Simulation summary

Compound & Symmetry & Theory & Remark & Electron band mass [m0] \\
\hline
ScSbSeTe2 & C2/m & rVV10 & - & 0.63 \\
KCoSe2 & R3m & r2SCAN & - & 0.45 \\
ordered AlAs0.4Sb0.6 & R3m & HSE06 & - & 0.13 \\
Sr2SI2 & P-3m1 & optB88-vdW & - & 0.63 \\
ordered Ba2Si0.5Ge0.5Te2Se2 & Pm & PBEsol & - & 0.38 \\
ordered CsNa0.5Li0.5ZnSe2 & C222 & WC & - & 0.19 \\
Li2RhO2F & P-3m1 & LDA & - & 1.30 \\
ordered Cs0.5Rb0.5InO & Cm & LDA & - & 0.42 \\
ordered SrSe0.25Te0.75 & Cmmm & TASK & doubtful & 0.37 \\
CsLi2Sb & Pmmn & LDA (VWN) & - & 0.21 \\
Zn2SnS4 & I-4 & N12 & - & 0.25 \\
SnSc4Se7 & P-3m1 & LDA (VWN) & - & 1.06 \\
Cs2CdSnI6 & Fm-3m & r2SCAN & - & 0.20 \\
Zr3S5Te & P31m & r2SCAN+SOC & - & 0.65 \\
ordered AlP0.4As0.2Sb0.4 & R3m & r2SCAN & - & 0.36 \\
ordered Mg0.5Zn0.5GeO3 & C2/c & PBEsol & - & 0.31 \\
Rb4H2O2BrCl & Pm & PBEsol+D3(BJ) & - & 0.39 \\
Ba4Sr2Te3S3 & Cm & PBEsol & doubtful & 0.38 \\
RbAgMgCl4 & I4mm & OFR2 & - & 0.55 \\
LiScSe2 & P-3m1 & r2SCAN & - & 0.64 \\
CaAg2SnSe4 & I-4 & PBEsol & - & 0.10 \\
BaCaF2Br2 & P4mm & revTPSS & - & 0.57 \\
LiReO4 & I-4 & PBEsol & doubtful & 3.54 \\
BaCa3MgTe5 & Cm & PBEsol & doubtful & 0.35 \\
Al4SbPBi2 & I-4 & r2SCAN & - & 0.13 \\
CaMgSe2 & R3m & TASK & - & 0.73 \\
ordered ZnSe0.8Te0.2 & R3m & vdW-DF-cx & - & 0.08 \\
HgZn5S3Se3 & P3m1 & HLE17 & - & 0.20 \\
Sn3PbCl8 & Cm & PBEsol & - & 0.64 \\
CaZn3Te4 & Pm & r2SCAN+D3(BJ)-ATM & - & 0.13 \\
MgPb2SnTe2S2 & P2/m & HSE06 & doubtful: the gap is so narrow that the bands may be inverted & 0.16 \\
ordered Ba0.5Sr1.5MgAs0.5P1.5 & Cm & r2SCAN & - & 0.43 \\